Computed values

| crystal | system | functional | remark | adsorbate binding energy E_b (more negative = stronger binding) [eV] |
|---|---|---|---|---|
| BuSH adsorbed on amorphous SiO2 with 4.1 OH per nm² | intact molecule, surface coverage 0.69 nm^-2 | RPBE-D3//r²SCAN+rVV10 | the same calculation in r2SCAN+rVV10 missed its lab check; one small patch, and a learned potential made the glass; the surface is metastable, as it has a lower form | -0.87 |